Calculated properties

Q: What does SCAN give for KHgCl3 (space group Pm-3m)?
A: The electronic DOS in a window of about ±0.2 eV centered on the Fermi energy is 0.058 states/eV per atom.

Q: What does GGA-PBEsol give for Ni7Sn (space group P-6m2)?
A: The electronic DOS in a window of about ±0.2 eV centered on the Fermi energy is 1.577 states/eV per atom, the spin polarization ratio near the Fermi energy is -59.74 % and the maximum local spin moment is 0.550 μB.